When Hf$_{2}$Ge(101) [I4/mcm] on top of Cu(111) [Fm-3m], fit 2 is calculated with r²SCAN+rVV10, the work of separation per unit area is 3.07 J m⁻², the shortest interfacial contact distance is 2.37 Å and the contact potential difference Φ(Hf$_{2}$Ge) − Φ(Cu) is -1.33 eV. When the 2D heterostructure HfSSe/W$_{0.5}$Mo$_{0.5}$Se$_{2}$ is calculated with HSE06 with r²SCAN's spin-orbit shift, the calculated band gap of W0.5Mo0.5Se2 is 1.76 eV and the calculated band gap of HfSSe is 1.41 eV. We ran r²SCAN+rVV10 with HSE06 band edges on RbCaF$_{3}$(110) [Pm-3m]/YScO$_{3}$(100) [Pnma] and found that its hole barrier from RbCaF$_{3}$ into YScO$_{3}$ is -3.31 eV and its electron barrier from YScO$_{3}$ into RbCaF$_{3}$ is -0.898 eV. When P6/mmm TiB2(0001) on Pnma Sb2S3(100) is calculated with r²SCAN+rVV10, the shortest interfacial contact distance is 2.33 Å and the interfacial dipole shift is -0.537 eV. When Hf$_{3}$Ge$_{2}$(111) [P4/mbm] on top of YPtSb(110) [F-43m] is calculated with r²SCAN+rVV10 (remark: this method failed a lab check: work of separation), the work of separation per unit area is 2.42 J m⁻². We ran r²SCAN+rVV10 on ZrRu(100) [Pm-3m] on top of Cu$_{2}$HgSiSe$_{4}$(010) [Pmn2$_{1}$] and found that its shortest interfacial contact distance is 2.61 Å and its interfacial dipole shift is -0.611 eV. When F-43m GaAs(100) on P4/nmm BiOCl(001) is calculated with r²SCAN+rVV10, the work of separation per unit area is 0.436 J m⁻², the shortest interfacial contact distance is 2.91 Å and the interfacial dipole shift is 0.113 eV. When CaMgC$_{2}$O$_{6}$(10-11) [R-3]/TaON(100) [P2$_{1}$/c] is calculated with r²SCAN+rVV10 with HSE06 band edges, the hole barrier from CaMgC$_{2}$O$_{6}$ into TaON is -1.61 eV and the electron barrier from TaON into CaMgC$_{2}$O$_{6}$ is 2.51 eV. When SiSe$_{2}$(010) [Ibam]/CuGaSe$_{2}$(101) [I-42d] is calculated with r²SCAN+rVV10 with HSE06 band edges, the hole barrier from SiSe$_{2}$ into CuGaSe$_{2}$ is -1.41 eV and the electron barrier from CuGaSe$_{2}$ into SiSe$_{2}$ is -0.118 eV. When Si(111) [Fd-3m]/CaTe(100) [Fm-3m] is calculated with r²SCAN+rVV10 with HSE06 band edges, the hole barrier from Si into CaTe is 1.13 eV and the electron barrier from CaTe into Si is 0.222 eV. We ran r²SCAN+rVV10 with HSE06 band edges on RbHoSe$_{2}$(10-14) [R-3m]/Cu$_{2}$O(110) [Pn-3m] (remark: 4f levels left out) and found that its hole barrier from RbHoSe$_{2}$ into Cu$_{2}$O is -0.358 eV and its electron barrier from Cu$_{2}$O into RbHoSe$_{2}$ is 0.254 eV. We ran r²SCAN+rVV10 on Nb$_{3}$S$_{4}$(10-10) [P6$_{3}$/m] on top of CaMg$_{2}$N$_{2}$(0001) [P-3m1] and found that its shortest interfacial contact distance is 1.97 Å and its interfacial dipole shift is 1.72 eV.